Simulation summary

[HSE06] Rb2PdH4 (space group P4_2/mnm): theoretical least direct gap = 4.34 eV